Computed values

a Si vacancy near the interface of SiO2 on Si(001) (model 3) (0.5 Å into the Si from interface 1, at a site bonded to 4 Si) was studied in HISS (remark: one site in one model; one charge is only metastable; includes a wider rearrangement of the stack; the same calculation in HSE06 missed its lab check), where its transition level above valence band of Si (0/-1) equals 2.21 eV.